ordered Sn0.25Ge0.75O2 (#65) was studied in PBEsol, where its longest Ge bond length in the first coordination shell equals 1.963 Å. Pb2ZrGeN4 (Cm) (at 20 GPa) was studied in PBEsol, where its longest Ge bond length in the first coordination shell equals 1.832 Å and its volumetric strain equals -15.29 %. Within r2SCAN, Y2HfGeO7 (Cm) (at 2.5 GPa) is found to have a longest Ge bond length in the first coordination shell of 1.929 Å and a volumetric strain of -1.905 %. Sn2CGe (#6) (12 GPa) was studied in PBEsol, where its longest Ge bond length in the first coordination shell equals 2.097 Å and its volumetric strain equals -12.66 %. Within PBE, ordered PtGe0.125Si0.875 (#8) (-0.5% isotropic strain within the (010) plane) is found to have a longest Ge bond length in the first coordination shell of 2.935 Å and an ε⊥ (normal to the (010) plane) of 0.577 %. Within PBEsol, V2GeO (#65) (16 GPa) is found to have a longest Ge bond length in the first coordination shell of 2.554 Å and a volumetric strain of -8.845 %. PtNiGe2 (#26) (-2.4% isotropic strain within the (001) plane) was studied in PBE, where its longest Ge bond length in the first coordination shell equals 2.949 Å and its ε⊥ (normal to the (001) plane) equals 2.943 %. ordered Sn0.5Ge0.5O2 (#14) (-0.75% isotropic strain within the (100) plane) was studied in PBE, where its longest Ge bond length in the first coordination shell equals 1.971 Å and its ε⊥ (normal to the (100) plane) equals 0.529 %. ordered Sn0.5Ge0.5S0.5Se0.5 (#26) (-2% isotropic strain within the (001) plane) was studied in rev-vdW-DF2, where its longest Ge bond length in the first coordination shell equals 2.575 Å and its ε⊥ (normal to the (001) plane) equals 0.994 %. Within PBE, platinum digermanide (#58) is found to have a longest Ge bond length in the first coordination shell of 2.568 Å. Within PBE, ordered NiGe0.125Si0.875 (#6) (+2.4% uniaxial deformation along [001]) is found to have a longest Ge bond length in the first coordination shell of 2.711 Å and an average strain perpendicular to the loading direction of -0.790 %. Within PBE, Sn3GeSi2N8 (C2) (+1.6% uniaxial strain along [010]) is found to have a longest Ge bond length in the first coordination shell of 1.917 Å and an average strain perpendicular to the loading direction of -0.663 %. Within r2SCAN+rVV10, ordered Sn0.5Ge0.5S0.25Se0.75 (#6) (-1.5% isotropic strain within the (001) plane) is found to have a longest Ge bond length in the first coordination shell of 2.571 Å and an ε⊥ (normal to the (001) plane) of 0.799 %. Within PBEsol, Sc2GeSiO7 (#8) (+3% isotropic strain within the (001) plane) is found to have a longest Ge bond length in the first coordination shell of 1.757 Å and an ε⊥ (normal to the (001) plane) of -3.091 %. ordered Ge0.375Si0.625 (#38) (+4.5% isotropic strain within the (001) plane) was studied in r2SCAN, where its longest Ge bond length in the first coordination shell equals 2.454 Å and its ε⊥ (normal to the (001) plane) equals -3.297 %. ordered TiGe0.25Si1.75 (#5) (+2.4% uniaxial deformation along [001]) was studied in PBE, where its longest Ge bond length in the first coordination shell equals 2.809 Å and its average strain perpendicular to the loading direction equals -0.369 %. Sn3Ge4Te7 (#12) (+1.5% isotropic strain within the (010) plane) was studied in r2SCAN, where its longest Ge bond length in the first coordination shell equals 3.251 Å and its ε⊥ (normal to the (010) plane) equals -0.732 %. Within PBE, HfGeSi2O8 (#47) (+3.6% uniaxial deformation along [100]) is found to have a longest Ge bond length in the first coordination shell of 1.980 Å and an average strain perpendicular to the loading direction of -1.202 %. Within PBE+D3(BJ), germanium(II) fluoride (#62) (+0.75% isotropic strain within the (001) plane) is found to have a longest Ge bond length in the first coordination shell of 1.994 Å and an ε⊥ (normal to the (001) plane) of -0.612 %. ordered Ge0.5Si2.5N4 (#6) (-1% uniaxial deformation along [010]) was studied in PBE, where its longest Ge bond length in the first coordination shell equals 1.845 Å and its average strain perpendicular to the loading direction equals 0.181 %. Within PBE, SnGeN2 (Ima2) is found to have a longest Ge bond length in the first coordination shell of 1.925 Å. Sn3PbGe4Si4 (Cm) (+1% uniaxial strain along [010]) was studied in r2SCAN, where its longest Ge bond length in the first coordination shell equals 2.663 Å and its average strain perpendicular to the loading direction equals -0.206 %. ordered NiGe0.5Si0.5 (#26) (+3% isotropic strain within the (010) plane) was studied in PBEsol, where its longest Ge bond length in the first coordination shell equals 2.463 Å and its ε⊥ (normal to the (010) plane) equals -3.429 %. Within PBEsol, PdNiGe2 (#31) (+1% uniaxial deformation along [100]) is found to have a longest Ge bond length in the first coordination shell of 2.887 Å and an average strain perpendicular to the loading direction of -0.450 %.